Compound	Case	Theory	Remark	Energy of adsorption, negative when adsorption is favorable [eV]
BCl3 adsorbed on α-cristobalite SiO2(101) with 4.9 Si-CH3 per nm²	coverage 0.61 per nm², intact	RPBE-D3//r2SCAN+rVV10	not checked against measurements	-0.26
SiH4 adsorbed on GaN(10-10), with one OH on each top Ga and one H on each top N	coverage 1.01 per nm², intact	HSE06-D3//r2SCAN+rVV10	not checked against measurements	-0.36